Calculated properties

1. Ni7GeSb2P2 (space group I4/mmm): r²SCAN states at the Fermi level 0.41 per eV per atom
2. RhPd6Pt12 (space group R-3): r²SCAN states at the Fermi level 1.38 per eV per atom
3. NdAuPb (space group P6_3/mmc): r²SCAN states at the Fermi level 0.34 per eV per atom
4. Pd9Te4 (space group P21/c): r²SCAN states at the Fermi level 0.36 per eV per atom
5. Y3Cu2Zn (space group P4/mmm): r²SCAN states at the Fermi level 0.60 per eV per atom
6. ScNb2Rh9 (space group P4/mmm): r²SCAN states at the Fermi level 0.62 per eV per atom
7. Pd4GaAl3 (space group R-3m): r²SCAN states at the Fermi level 0.30 per eV per atom
8. Na4MgIn3 (space group P-4m2): r²SCAN states at the Fermi level 0.26 per eV per atom
9. MnIrPdAl (space group I-4m2): r²SCAN states at the Fermi level 0.14 per eV per atom
10. La6CBi3 (space group P2_1/c): r²SCAN+rVV10 states at the Fermi level 0.58 per eV per atom
11. Re3Tc (space group P6_3/mmc): r²SCAN states at the Fermi level 0.78 per eV per atom
12. HfSe5 (space group Cmcm): r²SCAN+rVV10 states at the Fermi level 0.004 per eV per atom